formula & case & functional & minimum Hf–N distance between central atom and ligand [angstrom] & maximum centre-to-ligand Hf–N distance [angstrom] & interatomic distance d(Hf-O) [angstrom] & angle between two Hf–N bonds [degrees] & θ$_{min}$(N–Hf–O) [degrees] & largest ∠N–Hf–O [degrees] \\
\hline
gaseous Hf(NMe2)2(OiPr)⁻ & singlet, anion of: bis(dimethylamido)(isopropoxo)hafnium & ωB97X-D3(BJ) & 2.078 & 2.088 & 1.963 & 107 & 112 & 141 \\